HSE06 with spin–orbit coupling predicts that hole transport in MgCu2SiSeS3 (Cm) has a Seebeck coefficient at 900 K (doping 1e+18 per cm³) of 788 μV/K, a Seebeck coefficient at 900 K (doping 1e+19 per cm³) of 590 μV/K, a Seebeck coefficient at 900 K (doping 1e+20 per cm³) of 394 μV/K and a Seebeck coefficient at 900 K (doping 1e+21 per cm³) of 210 μV/K.
r2SCAN with spin–orbit coupling predicts that conduction electrons in WYC2 (Pnma) (remark: The undoped crystal's own electrons and holes change the coefficient by 10 μV/K or more up to 10²¹ per cm³ at 300 K, up to 10²¹ at 600 K and up to 10²¹ at 900 K, and the second set's often at heavier doping and lower temperature too. Those values, of which some even have their sign reversed, hang on the overlap, and on giving electrons and holes the same relaxation time. r2SCAN can close a real gap. HSE06 gives these bands no gap) has a Seebeck coefficient at 900 K (doping 1e+18 per cm³) of -4 μV/K, a Seebeck coefficient at 900 K (doping 1e+19 per cm³) of -4 μV/K, a Seebeck coefficient at 900 K (doping 1e+20 per cm³) of -3 μV/K and a Seebeck coefficient at 900 K (doping 1e+21 per cm³) of -4 μV/K.